Simulation summary

Crystal  Space group  Case  Method  Remark  Result
interstitial Co in amorphous LaAlO3  -  charge -1, Fermi level at mid-gap, mean over cells' lowest sites  PBEsol on r²SCAN geometries  not checked against measurements; a learned potential made the glass  dissolution energy relative to bulk Co 3.57 eV; solution energy (atomic Co reference) -2.25 eV
vanadium(III) nitride  P-6m2, No. 187  potassium on the vanadium site (K_V), rich limits set by the pure elements or spontaneous vacancies, ignoring other compounds  optB86b-vdW on r²SCAN geometries  not checked against measurements; a structure wasn't relaxed in its final electronic state  defect formation energy of dissolved K, V-rich chemical potentials, bulk K reference 9.64 eV; defect formation energy of dissolved K, N-rich chemical potentials, bulk K reference 6.90 eV